DFT results

* BeZn2Te3, (100) slab, approximately 8 Å thick, {110} in cubic notation, with oxygen replacing the outermost tellurium: HISS calculated band gap E_g 2.33 eV
* RhTeBr [P3m1, trigonal], two-dimensional structure, number of layers: 2: PET-OMat-S+D3(BJ) (machine-learned potential) energy of cleavage 0.42 J/m²
* ordered Mg0.4Zn0.6S0.8Te0.2 [R3m, rhombohedral], (11-20) slab, t_film = 7.9 Å: PBEsol γ_surf 0.32 J/m²
* Cu3SbSe4 [P-43m], P substituting for Se, 1 in 16: HSE06 substitution energy E_sub 1.14 eV
* Ba2SrReO6 [C2/m, monoclinic], (010) slab, t_film = 6.0 Å: r2SCAN mean nearest-neighbour distance 2.097 angstrom, height difference between the highest and lowest nuclei in the film 4.777 angstrom, min. internuclear distance 1.793 angstrom
* Pd3NiSb8 [R-3, rhombohedral], C_i^{×}, vs. pure elements, 24 atoms/cell: TM (remark: doubtful: it includes the strain energy of another functional's geometry) formation enthalpy 3.37 eV
* PbFCl-type cerium oxychloride [P4/nmm, tetragonal]: MS0 magnetic moment per atom 0.33 μ_B/atom
* Co4Pt3Ni [Immm], (010) surface, 5.6 Å film: HISS (remark: doubtful: the cells may be in different spin or electronic states, so their differences needn't come from the stated change) near-Fermi-level density of states (DOS, window half-width ≈ 0.2 eV) 0.228 states/eV per atom, spin polarisation of the electronic states near the Fermi level -4.11 %, max. atomic spin moment m_s 2.543 μ_B